formula  case  functional  interatomic separation r(N-Ga) for the 4 Ga atoms closest to N [angstrom]  N–Ga stretching force constant for the 4 nearest Ga neighbors [eV/Å²]
zinc-blende GaAs  N_{As} center, zero net charge  r2SCAN  2.07  3.8